Q: What does r2SCAN+SOC give for the Mo_W defect (10-fold site) in monoclinic Al4W in Cm, no. 8 (1 in 6)?
A: The electronic DOS in a window of about ±0.4 eV centered on the Fermi energy is 0.302 states/eV per atom.